When hexagonal TiBeSi (space group P6_3/mmc) is calculated with r²SCAN, the intrinsic resistivity at 300 K is 13.2 micro-ohm cm. When Sc8N7 (space group Fm-3m) is calculated with r²SCAN, the intrinsic resistivity at 300 K is 20.9 micro-ohm cm.